Formula	Space group	System	Functional	Result
LiHfRhPb	F4̄3m	-	vdW-DF3-opt1	ΔH_f -0.50 eV per atom
Cs₂Cd₂SnTe₄	C2/m	-3% axial strain in the [100] direction	r2SCAN	atomic volume 38.3 Å3/atom